Simulation summary

The (As_{Si} + Hᵢ) complex in low quartz (O₂Si) (charge +1, spin 1/2, about C1 symmetry, nucleus: O with 2 Si at 1.60 to 1.61 Å, 4.13 Å from the atom with the most spin) was studied in DD-PBE0 on HSE06 geometries (remark: this charge is never the stable one), where its isotropic part of the ¹⁷O hyperfine tensor equals -5.01 MHz, its anisotropic part b of the ¹⁷O hyperfine interaction (A∥ = a_iso + 2b) equals -1.97 MHz, its eQV_zz/h at the ¹⁷O nucleus equals -5.26 MHz and its spin density integrated over the atom's Voronoi cell equals 0.010 electrons.
Within DD-PBE0 on HSE06 geometries, the (F_{O} + Nᵢ) complex in monoclinic HfO₂ (P2₁/c) (charge +1, spin 1/2, on the O site with 3 Hf at a mean 2.08 Å, about C1 symmetry, nucleus: O with 3 Hf at 2.04 to 2.14 Å, 2.5 Å from the atom with the most spin) (remark: this charge is never the stable one) is found to have an isotropic part of the ¹⁷O hyperfine tensor of -14.8 MHz, an anisotropic part b of the ¹⁷O hyperfine interaction (A∥ = a_iso + 2b) of -9.24 MHz and a spin density integrated over the atom's Voronoi cell of 0.052 electrons.